First-principles data

- BaCaNCl in R-3m, no spin: r2SCAN+rVV10 formation energy from the elements -1.73 eV/atom
- K2PdP2 in Cmcm, No. 63: DFT (r2SCAN) formation energy from the elements -0.43 eV/atom
- Li4Ti11B6O12 in C2/m, No. 12: DFT (r2SCAN) formation energy from the elements -2.35 eV/atom
- MgHf2RuRh2 in P4/mmm, No. 123: DFT (PBEsol) formation energy from the elements -0.79 eV/atom
- CaIrN in P42/mmc, No. 131: r2SCAN+rVV10 formation energy from the elements -0.76 eV/atom
- NaLiPbO3 in C2/m, No. 12: DFT (PBEsol) formation energy from the elements -1.41 eV/atom
- ErGaO3 in P63cm, No. 185: DFT (r2SCAN) formation energy from the elements -3.05 eV/atom
- Y3Sc2Si3 in P63/mcm, No. 193: DFT (r2SCAN) formation energy from the elements -0.79 eV/atom